DFT results

| crystal | symmetry | theory | result |
|---|---|---|---|
| Cs2BrI | P4/mmm | r2SCAN | calculated smallest direct gap 4.359 eV |
| Bi$_{4}$SnTe$_{7}$ | #164 | vdW-DF-cx | calculated smallest direct gap 0.319 eV |
| Co$_{2}$F$_{6}$Rb | #74 | PBE+U | formation energy -2.50 eV per atom |
| Ag$_{2}$GaH$_{8}$Y | #82 | PET-MAD-S 1.6 (machine-learned potential) | bulk modulus 50 GPa |